Computed values

- GaN (10-10) surface, otherwise clean, reaction In(CH3)2* → InCH3* + CH3* (decomposition of an adsorbed fragment; the group's CH3 moves to a surface Ga atom that is three or more bonds from its site, and its In atom bonds to a surface N atom that is two bonds from its site) at two bonded surface atoms (Ga-H and N-In(CH3)2), 1.32 nm² surface cell: RPBE//r2SCAN+rVV10 (remark: r2SCAN+rVV10 missed its lab check on barriers; the surface rearranged as it relaxed) activation barrier 0.20 eV, reverse barrier 0.48 eV
- aqueous cleavage of the Si-O bond of Si(C2H5)(OH)2-OSiH3 (a cluster model of a low-k film or a silane's monolayer) by acid hydrolysis with H3O⁺, associative pathway, 3 additional explicit waters, etchant concentration 1 mol/L: ωB97M-V/SMD//B3LYP-D4 (remark: this method missed its lab check; probably too high, as the hydronium must stay beside the bond) Gibbs energy of the reactant complex relative to the separated reactants (25 °C) 33.7 kJ/mol, Gibbs energy of the first transition state relative to the separated reactants (Si-O forms and 2 H transfers, 25 °C) 90.9 kJ/mol, Gibbs energy of the intermediate relative to the separated reactants (adduct, 25 °C) 88.9 kJ/mol, Gibbs energy of the second transition state relative to the separated reactants (Si-O breaks and H transfer, 25 °C) 91.0 kJ/mol, Gibbs energy of the product complex relative to the separated reactants (25 °C) 53.6 kJ/mol
- reaction Mo(CH2CHCH2)Cp(CO)2* + H* → Mo(CH2CHCH2)(CO)2* + CpH* on Mo(110): rev-vdW-DF2 (remark: this method puts whole depositions too far uphill) reaction energy (each species adsorbed separately) 0.12 eV
- the reaction Co(EtCp)2* → Co(cyclo[C(CHCH3)CHCHCHCH])(EtCp)* + H* on Al/Co-terminated CoAl(110) precovered with 1.9 CH3CH(CH2)CH3 per nm², 1.6 nm² cell: r2SCAN+rVV10//rev-vdW-DF2 (remark: the same calculation in rev-vdW-DF2 missed its lab check on clean surfaces' barriers; the energy of spin polarization is rev-vdW-DF2's; the program warned about an electronic state; the slab's lower magnetic state isn't used) activation barrier from the adsorbed reactant 0.71 eV
- clean ruthenium (0001) surface, reaction Ti(NMe2)4 → Ti(NMe2)3* + NMe2* (Ti(NMe2)4 = tetrakis(dimethylamido)titanium) at a full inhibitor layer of acetic acid (bound by AcOH → C2H3O2* + ½ H2; 7.6 per nm²), 1.57 nm² periodic slab, gas held at 10 Pa: transition-state theory on r2SCAN+rVV10 (remark: not checked against measurements; from a constrained structure, not a true saddle; the inhibitors move aside, over an unknown barrier; with estimated vibrations) log10 of the prefactor of the reaction from the adsorbed state in s⁻¹ (250 °C) 8.1, log10 of the rate constant of the reaction from the adsorbed state in s⁻¹ (250 °C) -52.1
- surface reaction TiI(ads) → Ti(ads) + I(ads) on Si-terminated C49-phase TiSi2(021) (a < c < b setting): rev-vdW-DF2 (remark: the surface itself rearranges) Ti-I distance in the transition state (breaking bond) 3.01 Å, magnitude of the transition state's imaginary frequency (rigid slab) 9 cm-1, net Bader charge on the adsorbate in the transition state 0.51 e, zero-point correction to the forward barrier -0.01 eV
- hydroxylated ZrO2(-111) in the monoclinic phase, with 4.5 bridging OH/nm², reaction [C4H9S]* + Hf(NMe2)4 → NMe2* + [C4H9S]Hf(NMe2)3 (Hf(NMe2)4 = tetrakis(dimethylamido)hafnium) at a full inhibitor layer of butanethiol (bound by BuSH + OH* → C4H9S* + H2O; 3.0 per nm²), 1.33 nm² periodic slab, gas held at 10 Pa: transition-state theory on r2SCAN+rVV10 (remark: not checked against measurements; in the adsorbed product the ligand only bridges to the surface; with estimated vibrations) Arrhenius activation energy of desorption of the gaseous product (250 °C) 1.30 eV, log10 of the prefactor of desorption of the gaseous product in s⁻¹ (250 °C) 24.5, log10 of the rate constant of desorption of the gaseous product in s⁻¹ (250 °C) 11.9
- amorphous In-Ga oxide (In:Ga = 3:1), Ga atom (bonded to 4 O; 3.74 Å from the defect) at an O vacancy holding one H (charge -1; as H on metal; the missing O was bonded to 3 In and 1 Ga; nearest metals Ga at 1.3 Å, In at 1.7 Å, In at 2.6 Å, In at 2.6 Å and In at 3.7 Å): LAK on r2SCAN geometries (remark: such values missed their lab check; a learned potential made the glass; metals trap two of the electrons, and in HSE06 such forms are almost never as stable as charge +1) quadrupole coupling C_Q of ⁷¹Ga 21.5 MHz
- gaseous Sn(O2CH), name: (formato)tin: r2SCAN-D4//ωB97X-D3(BJ) (remark: not checked against measurements) vertical ionization energy 7.11 eV, adiabatic ionization energy 7.02 eV, vertical electron affinity 0.61 eV, adiabatic electron affinity (the anion is rearranged) 1.05 eV, anion vertical detachment energy (the anion is rearranged) 1.64 eV
- three-step thermal TaSi2 ALD on Si-terminated TaSi2(10-12) (pulse sequence Ta(N(CH3)2)5 → Si2Cl6 → H2), doses: 10 Pa for 2 s then 100 Pa for 10 s then 100 Pa for 10 s, with 5 s purges: a mean-field microkinetic model on rev-vdW-DF2 (worse than guessing on published processes) (remark: this model missed its lab check; the model has no sink for the precursor's carbon, so any that stays limits growth; saturation is unsure, as dense layers rebuild the surface; no growth of TaSi2, with solid Si3N4 favoured; that may be false, as this functional puts deposition too far uphill) net Si growth per cycle (100 °C) 0.00 atoms/nm², net Ta growth per cycle (100 °C) 0.00 atoms/nm²
- amorphous In-Ga mixed oxide with a molar In-to-Ga ratio of 1:1, O atom (bonded to 3 In and 1 Ga at 2.12 to 2.27 Å), quenched, defect-free, sample ID 2: HSE06 on r2SCAN geometries (remark: such values missed their lab check; a learned potential made the glass) quadrupole coupling C_Q of ¹⁷O -2.61 MHz
- amorphous InGaZnO4 of low density (5.53 g/cm³), Ga atom (neighbours O at 1.82, 1.82, 1.85 and 1.91 Å; nearest metal In at 2.99 Å; 2.52 Å from the defect) at interstitial H (charge +1; as a hydroxyl; nearest metals Zn at 2.4 Å, Ga at 2.5 Å, Ga at 2.5 Å, In at 2.6 Å and In at 3.0 Å): LAK ΔSCF on r2SCAN geometries (remark: not checked against measurements; a learned potential made the glass; without the cell's charged background, about 0.2 eV higher per unit of positive charge) core-level Ga 2p binding-energy shift (relative to its element's mean in the defect-free film) 0.72 eV
- amorphous Al2O3 with 7.2 OH per 100 Å² of surface, reaction triazole* → triazole at a full inhibitor layer of 1,2,4-triazole (bound by triazole + OH* → C2H2N3* + H2O; 2.7 per nm²), 1.11 nm² supercell: r2SCAN+rVV10 (remark: this method missed its lab check on layers' densities and losses; one patch of a glass that a learned potential made; the slab has a lower form) reaction energy (to the adsorbed products) 0.49 eV, reaction energy (to the separated products) 1.79 eV, desorption energy of the gaseous product 1.30 eV
- single Si adatom on bare Si(100), with buckled dimers (p(2×2)): transition-state theory on rev-vdW-DF2 with r2SCAN+rVV10's prefactor (remark: the same calculation in r2SCAN+rVV10 missed its lab check on barriers; the search for paths was incomplete; probably depends on the cell's size) rate per path of hopping in the easiest direction (25 °C) 2600 s⁻¹, rate per path of hopping in the easiest direction (100 °C) 200000 s⁻¹, rate per path of hopping in the easiest direction (250 °C) 2.9e+07 s⁻¹, rate per path of hopping in the easiest direction (400 °C) 4.5e+08 s⁻¹
- intralayer Se_i in freestanding 1L-WSe2 (2H, biaxial strain ε = +2%): HSE (remark: the same atoms are lower as another defect; not checked against measurements) binding energy of the free neutral atom to the sheet (positive if bound) -2.67 eV
- ordered Hf0.5Zr0.5O2 [Pc], point defect Pt_Hf, total magnetic moment 1 μB for q = -5 and 0 μB for q = -6: HISS (remark: it has rearranged away from the named sites; one charge is never the lowest (negative U); an unsure charge correction; such values missed their lab check) relaxation energy (charge -5, from the geometry of charge -6) 1.09 eV, Huang Rhys factor (charge -5, from the geometry of charge -6) 36, effective phonon energy (charge -5, along the -5/-6 configuration coordinate) 24 meV, relaxation energy (charge -6, from the geometry of charge -5) 1.14 eV, Huang Rhys factor (charge -6, from the geometry of charge -5) 38, effective phonon energy (charge -6, along the -5/-6 configuration coordinate) 25 meV
- slab model of the orthorhombic Pca21 HfO2 (010) surface (free-standing, 6 cation layers), bare slab, in-plane cell relaxed, areas taken before relaxation, polar axis [001]: r2SCAN on r2SCAN+rVV10 geometries (remark: not checked against measurements) surface energy (mean of both faces) 2.06 J/m², energy relative to the bulk monoclinic (P21/c) phase 625.5 meV per cation, energy of the crystal that it was cut from relative to the bulk monoclinic (P21/c) phase 61.7 meV per cation, magnitude of the difference between its faces' vacuum levels 0.00 eV
- gas-phase dissociative electron attachment e⁻ + GeMe(OMe)3 → Ge(OMe)3 + CH3⁻: r2SCAN-D4//ωB97X-D3(BJ) (remark: not checked against measurements) thermochemical threshold energy at 0 K 3.23 eV
- otherwise clean silicon(001)-2×1 with one phosphorus atom in the nearest like top site not bonded to the site, reaction BH2* → BH* + H* (decomposition of an adsorbed fragment; the group's H moves to a surface Si atom that is three or more bonds from its site, and its B atom bonds to a surface Si atom that is two bonds from its site) at the two atoms of one dimer (Si-BH2 and Si-H), 2.36 nm² surface cell: r2SCAN+rVV10 (remark: this method missed its lab check on barriers; a bare dimer is flat rather than buckled in some state; its electronic state is in doubt; the surface rearranged as it relaxed) activation barrier 1.72 eV, reverse barrier 2.29 eV
- atomic hydrogen occupying a subsurface interstice of aluminum/rhodium-terminated RhAl(110), 1.3 H atoms/nm², lowest-energy site 2.15–4.3 Å below the surface: rev-vdW-DF2 vibrational frequency of H in the fixed host (lowest of three modes) 643 cm⁻¹, vibrational frequency of H in the fixed host (middle of three modes) 756 cm⁻¹, vibrational frequency of H in the fixed host (highest of three modes) 1975 cm⁻¹
- a-InGaZnO (In:Ga:Zn = 10:1:1), In atom (neighbours O at 2.01, 2.11, 2.11 and 2.19 Å; nearest metal In at 3.05 Å; 2.18 Å from the defect) with the most spin in its sphere at an O vacancy (charge +1; the missing O was bonded to 4 In; nearest metals In at 2.2 Å, In at 2.2 Å, In at 2.3 Å, In at 2.3 Å and In at 3.4 Å): r²SCAN (remark: not checked against measurements; a learned potential made the glass; it may ionize in a larger cell; this method's Ga and In couplings were 30 to 70% too small in two measured radicals; the isotropic part lacks core polarization; this form is never the stable one in HSE06) isotropic ¹¹⁵In hyperfine coupling 1465 MHz, principal ¹¹⁵In hyperfine value (smallest in size) 1419 MHz, principal ¹¹⁵In hyperfine value (middle in size) 1422 MHz, principal ¹¹⁵In hyperfine value (largest in size) 1555 MHz
- H-terminated Ge(100)-(2×1) (one H per dimer atom), band of the Mo-Cl stretch of Cl bonded to Mo (mixed with the skeletal bend at Mo bonded to Cl, Ge and two O; one mode per cell) at the reacting site after the step Ge-H* + MoO2Cl2 → Ge-MoO2Cl* + HCl, cell area 1.3 nm²: rev-vdW-DF2 (remark: the product may have lower forms) mean length of the stretching bonds 2.274 Å
- Al [Fm-3m], open [11-2] step on the (111) surface, vicinal model: unreconstructed (132), single-height steps, terrace width = 5.7 Å: GGA-PBEsol (remark: rough, as it depends on the slab's thickness; such dipoles came out smaller than the few measured ones) step dipole moment per period (positive if it lowers the work function) -0.062 D
- gas-phase ion-pair formation e⁻ + TaMeCl2 → TaMeCl⁺ + Cl⁻ + e⁻: ωB97M-V//ωB97X-D3(BJ) (remark: not checked against measurements; a ground state's spin is unsure) thermochemical threshold energy at 0 K 8.54 eV